crystal & space group & method & result & experiment \\
\hline
Ta (elemental tantalum) & Pm-3n & r²SCAN & weighted surface energy of the Wulff shape 2.68 J/m^2; flatness of the equilibrium crystal shape 1; elongation of the Wulff shape 1; Wadell sphericity of the Wulff polyhedron 0.98; 5 nm particle formation energy 0.395 eV/atom & Ta (bcc, Im-3m): mean surface energy = 2.8 J/m² \\
beta-gadolinium molybdate & P-42₁m & r²SCAN & weighted surface energy of the Wulff shape 0.50 J/m^2; dominant facet family's share of the equilibrium crystal shape (ECS) area 67 %; flatness of the equilibrium crystal shape 1; elongation of the Wulff shape 1.13; Wadell sphericity of the Wulff polyhedron 0.89; 5 nm particle formation energy -2.617 eV/atom & - \\